Calculated properties

When a C atom (in C2H6Al; bonded to 3 H and Al) of reacted AlMe3 (split into C2H6Al (on O and Zn) and CH3 (on In)) on clean surface of InGaZnO4 in the amorphous phase (adsorption density 0.86 nm⁻²) is calculated with r²SCAN on r²SCAN+rVV10 geometries (remark: one small patch, and a learned potential made the glass; other products may be lower), the Bader charge of C (ground state) is -0.71 e, the Bader charge of C (with the core hole, counting its charge) is -1.37 e and the adsorbate's gain of Bader electrons with the core hole (which overstates the charge transfer) is 0.11.
When the elementary step CH3NHCH* + * → CH3NHC* + H* on Ru(0001) is calculated with harmonic transition-state theory on RPBE//rev-vdW-DF2, the log10 of the forward rate constant in s⁻¹ (200 °C) is 13.0, the log10 of the forward rate constant in s⁻¹ (300 °C) is 13.0, the log10 of the forward rate constant in s⁻¹ (400 °C) is 13.1 and the log10 of the backward rate constant in s⁻¹ (300 °C, per site at unit coverages) is 6.6.
We ran ωB97M-V//PBE0-D3(BJ) on the gas-phase reaction GaH2(NEtMe) → GaH(NEtMe) + H (remark: not checked against measurements) and found that its bond dissociation enthalpy at 298 K is 342.9 kJ/mol, its Gibbs energy of reaction at 298 K and 1 bar is 310 kJ/mol, its Gibbs energy of reaction at 500 K and 1 bar is 286 kJ/mol and its Gibbs energy of reaction at 700 K and 1 bar is 263 kJ/mol.
When an N atom (bonded to 3 Si at 1.72 to 1.74 Å; 0.4 Å into the amorphous SiO2 from the interface) in a stack of model 2 of the SiO2/Si3N4 interface is calculated with DFT-HSE06 (remark: one small model of the interface), the intrinsic-atomic-orbital (IAO) charge of N (ground state) is -1.15 e.
We ran rev-vdW-DF2 on an ordered monolayer of the thiol C11H25NS (R-SH → RS* + H*, R = 11-aminoundecyl, H* on a surface anion) on bare m-HfO2(-111) surface (packing density 4.58 molecules/nm², 2 per supercell) (remark: not checked against measurements; protons moved, so the layer isn't quite the equation's product) and found that its reaction energy per molecule (from the uncoated surface and the gas, negative if favourable) is -2.13 eV and its reaction energy per area (from the uncoated surface and the gas, negative if favourable) is -9.8 eV/nm².
We ran ωB97M-V//ωB97X-D3(BJ) on the gas-phase dissociative ionization e⁻ + GeMe3(NEt2) → GeMe3 + NEt2⁺ (rearranged) + 2 e⁻ (remark: not checked against measurements) and found that its thermochemical threshold energy at 0 K is 8.27 eV.
When the reaction SiMe3(NMe2) → SiMe3* + NMe2* (opening one of the surface's Si-O bonds; SiMe3(NMe2) = (dimethylamino)trimethylsilane) on SiO2 (amorphous, 4.1 surface F per nm²) (surface cell area 1.45 nm²) is calculated with HSE06-D3(BJ)//r²SCAN+rVV10 (remark: not checked against measurements; one patch of a glass that a learned potential made; the slab has a lower form), the reaction energy (from the separated reactants to the adsorbed products, with the surface annealed) is -1.28 eV.
When the reaction PCl3 → PCl2* + Cl* (opening one of the surface's Si-Si bonds) on Si(100)-(2×1):H with one H per dimer atom (surface cell area 1.18 nm²) is calculated with r²SCAN+rVV10 (remark: this method missed its lab check on barriers), the activation barrier (from the adsorbed state) is 1.48 eV and the transition-state energy (relative to the separated reactants) is 1.16 eV.
When CH3CC adsorbed on Al-terminated γ-TiAl(110) is calculated with rev-vdW-DF2 (remark: this method missed its lab check), the formation energy (against CH4(g) and H2(g)) is 2.58 eV.
We ran harmonic transition-state theory on optB88-vdW//rev-vdW-DF2 on the reaction BH3* + Cl* → BH2* + HCl* on Mo(110) precovered with 5.3 Cl per nm² (supercell area of 1.12 nm²) (remark: the same calculation in rev-vdW-DF2 missed its lab check on clean surfaces' barriers; the layer rearranges into a higher form than its reference, and a lower one may exist) and found that its log10 of the forward rate constant in s⁻¹ (200 °C, per site at unit coverages) is -7.6, its log10 of the forward rate constant in s⁻¹ (300 °C, per site at unit coverages) is -3.7 and its log10 of the forward rate constant in s⁻¹ (400 °C, per site at unit coverages) is -1.0.
When gaseous SnH3(tBu)⁺ (doublet, cation of: (tert-butyl)trihydridotin) is calculated with ωB97X-D3(BJ), the Sn-H distance (center to ligand) is 1.685 Å, the Sn-C distance (center to ligand) is 2.434 Å, the C-Sn-H angle is 99 degrees and the H-Sn-H angle is 118 degrees.
We ran r²SCAN-D4//ωB97X-D3(BJ) on the gas-phase formation of Mo(C2H5)F5 and Zn(C2H5)F from MoF6 and Zn(C2H5)2 via ligand exchange (remark: not checked against measurements) and found that its reaction enthalpy at 298 K is 2.9 kJ/mol.
We ran RPBE on r²SCAN+rVV10 geometries on Sn adatom on free-standing graphene with a tetravacancy (one C and its three nearest neighbours removed) (remark: the same calculation in r2SCAN+rVV10 missed its lab check; a lower path may be missing) and found that its energy relative to the free atom (at the transition state for passing through) is 0.87 eV and its energy relative to an adatom on the pristine sheet (at the transition state for passing through) is 0.85 eV.
When polar orthorhombic (Pca21) Hf0.5Zr0.5O2 with La on 6.25% of the cation sites and compensating vacancies on 1.56% of the O sites ((111) film at -2% biaxial strain, one quasi-random Hf15Zr15La2O63 cell) is calculated with DFT (LDA) (remark: not checked against measurements), the mean static permittivity (at fixed strain) is 23.3, the static permittivity normal to the film (at fixed strain) is 24.5, the mean optical permittivity is 5.30, the static permittivity along the long axis a (at fixed strain) is 20.5, the static permittivity along b (at fixed strain) is 24.0 and the static permittivity along the polar axis c (at fixed strain) is 25.4.
We ran TASK on r²SCAN geometries on Zn-doped GaN (P63mc, 2.78% of Ga sites substituted, 1.2×10²¹ cm⁻³) (periodic neutral impurities, r2SCAN lattice of the undoped host, spin-orbit coupling neglected) (remark: the same calculation in HSE06 missed its lab check) and found that its optical effective mass along c (undoped host with as many holes in rigid bands) is 1.40 m_e and its optical effective mass perpendicular to c (undoped host with as many holes in rigid bands) is 1.39 m_e.
We ran transition-state theory on optB88-vdW//r²SCAN+rVV10 on the reaction AlH3(NMe3) → AlH2(NMe3)* + H* (AlH3(NMe3) = trihydrido(trimethylamine)aluminium) on clean Cu(111) surface (0.88 nm² slab cell, gas phase at 10 Pa) (remark: r2SCAN+rVV10 missed its lab check on sticking probabilities; no saddle was found) and found that its log10 of the reaction probability per collision (250 °C) is 0.0.